First-principles data

crystal & space group & theory & volume [Å³ per atom] \\
\hline
Mg2La3Ag & P4/mmm & r2SCAN meta-GGA & 30.1 \\
PbZnBeTe3 & Cc, No. 9 & HSE06 hybrid DFT & 30.3 \\